BiInTe3 (P-1) was studied in DSH, where its calculated largest gap near E<sub>F</sub> equals 1.023 eV and its calculated energy gap between occupied and unoccupied states equals 1.023 eV.
A neutral Al vacancy (site 1 of 4) in In<sub>3</sub>GaAl<sub>4</sub>As<sub>8</sub> (Pm) (32 atoms/cell) was studied in DFT (r2SCAN) (remark: doubtful: the moment doesn't fit the electron count, so bands are partly filled on this k-mesh), where its total spin magnetic moment of the cell equals 1.111 μ_B and its maximum site-projected spin moment equals 0.364 μ_B.
Within DFT (PBEsol), Cu at the Rh position (4-fold site) in Yb<sub>4</sub>Rh<sub>7</sub>Ge<sub>6</sub> (Im-3m) (1 in every 14 substituted) is found to have a near-E<sub>F</sub> spin polarization of -17.57 % and a maximum site-projected spin moment of 0.201 μ_B.
Bi at the Sb position in AuSb (Pnma) (1 in every 16 substituted) was studied in DFT (PBEsol), where its energy of substitution equals 0.04 eV.
A neutral Ru vacancy in V<sub>3</sub>RuRh<sub>4</sub> (Amm2) (pure-element reservoirs, 32-atom supercell) was studied in hybrid DFT (HSE06) (remark: doubtful: it includes the strain energy of another functional's geometry), where its formation energy equals -0.27 eV.
A (1 0 0) slab of SrIr<sub>2</sub>Ge<sub>2</sub> (I4/mmm) (6.3 Å thin film) was studied in hybrid DFT (HSE06), where its calculated band gap equals 0.00 eV.
A neutral I vacancy in H<sub>6</sub>CdI<sub>2</sub>C<sub>2</sub>N<sub>2</sub>O<sub>2</sub> (P-1) (30 atoms/cell) was studied in r2SCAN+D3(BJ) (remark: doubtful: the cell isn't fully relaxed), where its total spin magnetic moment of the cell equals 1 μ_B and its maximum site-projected spin moment equals 0.280 μ_B.
Within r2SCAN+SOC, Zn substituting for Ag in Ag2V3S6Te (P-62m) (1 in 6) (remark: doubtful: it includes the strain energy of another functional's geometry) is found to have an energy of substitution of -0.21 eV.
Mn2Fe2Ni2Pd (Imm2) was studied in MACE-MPA-0 (machine-learned potential), where its v<sub>t</sub> (polycrystal) equals 2.886 km/s and its θ<sub>D</sub>^el equals 417.3 K.
Within AM05+U, Au at the Mg position (site 2 of 2) in Mg<sub>2</sub>ZnWO<sub>6</sub> (R3) (1 in every 8 substituted) is found to have a total spin magnetic moment of the cell of 0.999 μ_B and a maximum site-projected spin moment of 0.469 μ_B.
Within DFT (r2SCAN), Ba2LaFeO6 (Fm-3m) (remark: not the ground state) is found to have a lattice parameter a of 8.391 Å.
Cu<sub>2</sub>ZnGeTeSe<sub>3</sub> (P1) was studied in HSE03 (remark: doubtful: it includes the strain energy of another functional's geometry), where its enthalpy of mixing ΔH<sub>mix</sub> from the I-4 end members Cu<sub>2</sub>ZnGeTe<sub>4</sub> and Cu<sub>2</sub>ZnGeSe<sub>4</sub> equals 12.12 meV atom⁻¹.
Se at the P position (site 2 of 2) in MgP<sub>2</sub> (Pna2<sub>1</sub>) (1 in every 16 substituted) was studied in DFT (PBEsol), where its energy of substitution equals 0.52 eV.
Within DFT (r2SCAN), CsFe<sub>2</sub>Sb<sub>2</sub> (I4/mmm) (remark: doubtful: the cells may differ in a second way, such as a distortion that only some of them made, so their differences needn't come from the stated change) is found to have an average DOS within approximately ±0.4 eV of the Fermi level of 0.627 states/eV per atom, a near-E<sub>F</sub> spin polarization of -34.30 % and a maximum site-projected spin moment of 2.659 μ_B.
Sn at the Ga position in Nb<sub>10</sub>Ga<sub>6</sub>C (P-31m) (1 in every 12 substituted) was studied in DFT (PBEsol), where its energy of substitution equals 0.51 eV.
The (001) surface of Ni8ZnSi2 (Immm) (15.8 Å film) was studied in MACE-MPA-0 (machine-learned potential), where its specific surface energy equals 2.19 J/m^2.
ScCo<sub>4</sub>Zn (F-43m) was studied in DFT (r2SCAN), where its lattice parameter a equals 6.764 Å.
Ge at the Ga position (site 1 of 3) in MnGa (R-3m) (1 in every 13 substituted) was studied in AM05, where its average DOS within approximately ±0.4 eV of the Fermi level equals 0.729 states/eV per atom, its near-E<sub>F</sub> spin polarization equals 0.24 %, its total spin magnetic moment of the cell equals 30.79 μ_B and its maximum site-projected spin moment equals 2.668 μ_B.
Within MS1, Bi at the Mg position in Mg<sub>2</sub>CuAlSe<sub>4</sub> (I-42m) (1 in every 8 substituted) is found to have a total spin magnetic moment of the cell of 1 μ_B and a maximum site-projected spin moment of 0.281 μ_B.
Within HLE17, a (0 0 1) slab of TiNi<sub>2</sub>Cu (Pmmn) (13.1 Å thin film) is found to have a workfunction of 4.39 eV.
A (0 1 0) slab of NbFeGe (Pnma) (7.6 Å thin film) was studied in DFT (PBEsol), where its workfunction equals 4.61 eV.
Within DFT-LDA, a neutral S vacancy (site 1 of 5) in Cd<sub>8</sub>S<sub>7</sub>Se (Pmm2) (pure-element reservoirs, 32-atom supercell) (remark: doubtful: it includes the strain energy of another functional's geometry) is found to have a formation energy of 3.44 eV.
A (0 0 1) slab of rubidium tetrabromoaurate (P2<sub>1</sub>/c) (13.1 Å thin film) was studied in hybrid DFT (HSE06), where its ⟨d<sub>NN</sub>⟩ equals 2.639 Å, its height difference between the highest and lowest nuclei in the film equals 12.21 Å and its min. internuclear distance equals 2.434 Å.
Within DFT-LDA, neutral antisite Al on the Ga sublattice (site 1 of 2) in InGa<sub>3</sub>Al<sub>4</sub>As<sub>8</sub> (C2) (pure-element reservoirs, 32-atom supercell) (remark: doubtful: it includes the strain energy of another functional's geometry) is found to have a formation energy of -0.33 eV.
A neutral N vacancy (next to 3 Hf and 3 Zr) in Hf<sub>3</sub>ZrC<sub>3</sub>N (Cm) (pure-element reservoirs, 48-atom supercell) was studied in BLYP (remark: doubtful: it includes the strain energy of another functional's geometry), where its formation energy equals 3.50 eV.
Within r2SCAN+D3(BJ)-ATM+SOC, a (11-20) slab of AuCu<sub>5</sub>Sn<sub>6</sub> (R-3) (3.6 Å thin film) (remark: doubtful: it includes the strain energy of another functional's geometry) is found to have a specific surface energy of 0.81 J/m^2.
Within rev-vdW-DF2, HfTi<sub>2</sub>Te<sub>5</sub>Se (Cc) is found to have a volume per atom of 26.9 Å³/atom.
LiNaPb<sub>2</sub>Br<sub>4</sub>Cl<sub>2</sub> (P1) was studied in hybrid DFT (HSE06), where its volume per atom equals 30.8 Å³/atom.
A neutral Ru vacancy (next to 8 Ru and 4 Ta) in Ta<sub>2</sub>Ru<sub>5</sub>Co (P4/mmm) (32 atoms/cell) was studied in DFT (r2SCAN), where its average DOS within approximately ±0.4 eV of the Fermi level equals 1.058 states/eV per atom.
Sr<sub>3</sub>Hg<sub>2</sub>SnGe (C2/c) was studied in DFT-LDA, where its average DOS within approximately ±0.4 eV of the Fermi level equals 0.564 states/eV per atom.
In the lab, undoped MgTiO3 (R-3) shows a band gap of 3.7 eV (298 K). Within HISS, Pb at the Mg position in geikielite (magnesium titanate) (1 in every 8 substituted) is found to have a calculated largest gap near E<sub>F</sub> of 3.894 eV and a calculated energy gap between occupied and unoccupied states of 3.894 eV.
LaPtAs (P-6m2) was studied in r2SCAN+rVV10, where its average DOS within approximately ±0.2 eV of the Fermi level equals 0.332 states/eV per atom and its mean magnitude of the group velocity on the Fermi surface equals 3.489 10⁵ m/s.